At the r2SCAN+rVV10 level, La4AsTe2S (P2/m, no. 10) shows a C44 of 55.9 GPa, a C55 of 55.7 GPa, a C66 of 39.5 GPa, a C15 of -24.7 GPa, a C25 of 24.6 GPa and a C35 of -0.1 GPa. At the DFT-r2SCAN level, barium tin antimonide (Ba4SnSb) (I41/amd, no. 141) shows a bare plasma frequency ωpl of 1.86 eV, a √⟨v_F²⟩ of 4.65 ×10⁵ m/s, a λ × ρ0 of 72.0 ×10⁻¹⁶ Ω m², an ωp,min of 1.78 eV, a ħω_p (max) of 1.90 eV and a ρλ along the most favorable axis of 69.8 ×10⁻¹⁶ Ω m². According to DFT-r2SCAN, the Ba-Rh-Zn compound BaRh2Zn3 (P6/mmm, no. 191) has a minimum rhodium–zinc bond distance d_min of 2.55 Å and a minimum barium–rhodium bond distance d_min of 3.37 Å. According to r2SCAN+rVV10, cesium iridium chloride (Cs3IrCl7) (P4/mbm, no. 127) has a formation energy relative to the convex hull of 32 meV atom⁻¹, a cohesion energy of 3.40 eV per atom, a crystal density of 4.05 g/cm3 and a formation energy per atom including spin-orbit coupling of -1.680 eV per atom. At the r2SCAN+rVV10 level, (NH4)2C2O4·H2O (P21212, no. 18) shows a ratio of bulk to shear moduli (K/G) of 2.44, a P-wave velocity VP of 5.50 km/s, a transverse sound velocity of 2.83 km/s, an average speed of sound of 3.17 km/s, a θD of 476 K and an amorphous limit of the lattice thermal conductivity of 1.6 W/(m·K). According to r2SCAN shifted to the HSE06 gap with spin–orbit coupling, Cs2NaLuAt6 (Fm-3m) has a long-wavelength refractive index of 2.10, an electronic dielectric constant of 4.43, a n at 589 nm of 2.26, a V-number of 7.6, a photon energy at which the direct absorption coefficient reaches 1 μm⁻¹ of 2.87 eV and a calculated blueshift of the absorption onset from the bandgap of 0.04 eV. At the r2SCAN+rVV10 shifted to the HSE06 gap level, C24H18CuN8O2 (P-1, no. 2) shows a 589 nm refractive index along an indicatrix axis inclined at 8° to a of 1.65, a refractive index at 589 nm at 20° to the c axis of 1.96 and a refractive index at 589 nm for light polarized at 19° to b of 2.20. According to DFT-r2SCAN, LaAg2O4 (I41/a) has a separation of the two highest valence bands in the VBM spin channel of 0.98 eV. At the DFT-r2SCAN level, molybdenum chromium boride (MoCr2B4) (Immm, no. 71) shows a Cr quadrupolar coupling constant CQ (absolute value) of 7.37 MHz and a highest-frequency Cr NQR line of 3.69 MHz. According to DFT-r2SCAN, barium palladium tin sulfide (BaPd2SnS4) (C2, no. 5) has a density of states effective mass for electrons of 1.0 mₑ, an effective conduction band density of states (300 K) of 2.6e+19 per cm³, an energy difference between the first and second conduction bands of 0.67 eV, a mh of 1.3 mₑ, a hole DOS mass mdh of 2.4 mₑ and a valence-band effective DOS at 300 K of 9.1e+19 per cm³. At the DFT-r2SCAN level, barium strontium zirconium oxide (BaSr3Zr4O12) (Pm, no. 6) shows a 5p-projected electron count per Ba site in the occupied bands of 5.9, a centre of gravity of the occupied Ba 5p states with respect to the top of the valence band of -10.14 eV, a 4d-projected electron count per Zr site in the occupied bands of 1.8, a centre of gravity of the occupied Zr 4d states with respect to the top of the valence band of -2.62 eV, a 2p-projected electron count per O site in the occupied bands of 5.1 and a centre of gravity of the occupied O 2p states with respect to the top of the valence band of -1.56 eV. According to DFT-r2SCAN, the Cu-Ag compound Cu3Ag4 (I4/mmm, no. 139) has an ε2^inter(3 eV) of 5.0 and an ε2^inter(5 eV) of 4.2.